DFT results

## BaZn₃Sn₄O₁₂ (barium zinc tin oxide) [#204], Al replacing Zn (Al_Zn)
DD-RSH-CAM results
(+/0) defect level above the top of the valence band: 4.11 eV
(+/0) defect level below the bottom of the conduction band: 0.00 eV

## KCr₅S₈ (potassium chromium sulfide) [#12], (911̄) face, terminated by KCr₅S₈ over KCr₅S₈
r2SCAN results
outward displacement of the outermost K atoms relative to the slab centre: 1.20 Å

## B-Nb2O5 [C2/c], N on O's site, site 8f at 0.11 0.45 0.97
r2SCAN with HSE06 band edges results
emission linewidth at room temperature for electron capture by the 0 charge state: 0.62 eV

## intermetallic NiPt(011̄2) [#166], terminated by NiPt over NiPt
r2SCAN results
surface energy γ: 1.79 J m-2

## ZnO (zinc monoxide), Ga–S defect pair (Ga_Zn–S_O)
HSE06 results
remark: shallow levels aren't counted
charge state with the lowest formation energy at every EF in the gap: 1 e

## β-calcium pentafluoroaluminate(011), terminated by a half-occupied layer of F over F, from the bulk band edges
r2SCAN results
electron affinity χ: 1.56 eV

## SrBaTeSe(101̄4) [#160], terminated by BaSe over SrTe, from the bulk band edges
HSE06 results
electron affinity χ: 2.30 eV

## Ta₃Co₅B₂ (tantalum cobalt boride) [#127], (001) face, terminated by Ta₃B₂ over 5 Co
r2SCAN results
work function Φ: 4.16 eV

## Ga₄AsP₃ [#215], P-on-Ga antisite (P_Ga)
HSE06 results
(2+/+) defect level above the top of the valence band: 1.03 eV
(2+/+) defect level below the bottom of the conduction band: 0.91 eV
(+/0) defect level above the top of the valence band: 1.18 eV
(+/0) defect level below the bottom of the conduction band: 0.76 eV
(0/-) defect level above the top of the valence band: 1.86 eV
(0/-) defect level below the bottom of the conduction band: 0.08 eV

## Cu2CdGeSeS3 [Cm], (010) surface, ending in CuS over CdGeSeS
r2SCAN results
surface energy γ: 0.60 J m-2

## W₂La₂Si₂C(201̄) [#12], terminated by a half-occupied layer of C over La
r2SCAN results
mean tensile surface stress (τ11 + τ22)/2: 0.4 N/m

## CdSnAsP [I212121], (110) surface, ending in CdSnP2 over CdSnAs2, from the bulk band edges
HSE06 results
IP: 5.37 eV

## Mo(Se₁₋ₓSₓ)₂ (x = 0.889) [#194], random mixed crystal
r2SCAN+rVV10 results
mean first-shell distance R for Mo–Se pairs: 2.52 Å
mean first-shell distance R for Mo–S pairs: 2.40 Å

## YGaS₃ (yttrium gallium sulfide) [#40], Ni replacing Ga (Ni_Ga), growth conditions most conducive to defect formation
r2SCAN+rVV10 with HSE06 band edges results
defect formation enthalpy with the Fermi energy at midgap: 1.26 eV

## Mo₃Se₄S₂ [#156], S vacancy (V_S), 1b site (1/3, 2/3, 0.27), under the growth conditions most favorable for the defect
r2SCAN+rVV10 with HSE06 band edges results
defect formation enthalpy with the Fermi energy at midgap: 1.92 eV

## Co6GaAl5 [Cmmm], neutral Co vacancy, site 4k at 0 0 0.25, Co-rich
r2SCAN results
energy of formation with atoms fixed at their unrelaxed positions: 1.26 eV
change in total magnetization: 1.2 Bohr magnetons

## CdSb2F12 [P-1]
r2SCAN+rVV10 results
energy per unit area required to peel a layer from the bulk: 17.3 meV/Å²
per-atom exfoliation energy: 29 meV atom⁻¹
monolayer ionization energy: 11.25 eV

## TiV3O8 [Cm], (001) surface, ending in O over O, VO and V and, on the other side, ending in O over O, VO and Ti
r2SCAN results
average surface energy: 0.62 J m-2
directionally averaged mean tensile surface stress f: 3.7 N/m

## BaZrₓSn₁₋ₓO₃ (x = 0.095) [#221], random mixed crystal
r2SCAN results
mean first-shell distance R for Zr–O pairs: 2.09 Å
mean first-shell distance R for Sn–O pairs: 2.07 Å

## β-trisilicon tetranitride [#176], B–O defect pair (B_Si–O_N)
r2SCAN results
(0/2-) defect level above the top of the valence band: 4.47 eV

## SrTiN₂ (strontium titanium nitride) [#129], N vacancy (V_N), at (0.75, 0.25, 0), Wyckoff 2a
r2SCAN with HSE06 band edges results
N_unpaired (q = +3): 0.00
N_unpaired (q = +2): 1
N_unpaired (q = +1): 0.00

## ScCrF₆ (scandium chromium fluoride) [#225], (100) face, terminated by F over ScCrF₄
r2SCAN+U results
local magnetic moment of the topmost Cr atoms: 2.26 Bohr magnetons

## GeₓSn₁₋ₓS (x = 0.107) [#62], random mixed crystal
HSE06 results
energy gap to the conduction band edge at the Γ point: 1.52 eV
energy gap Eg from the VBM to the CB valley at k ≈ (0, 0.38, 0.22): 1.56 eV
energy gap Eg from the VBM to the CB valley at k ≈ (0, 0.48, 0.09): 1.64 eV

## Mg3Fe4V6O24 [P-1], (021) surface, ending in half a plane of O over O, O, O, O, half a plane of O and O, from the bulk band edges
HSE06 results
electron affinity χ: 5.25 eV